First-principles data

r2SCAN predicts that orthorhombic Ga$_{3}$AlPAs$_{3}$ (Pmm2) (+1.5% equibiaxial strain in (001)) (remark: doubtful) has a mean electronic relative permittivity of 10.30 and a long-wavelength refractive index (mean over directions) of 3.210.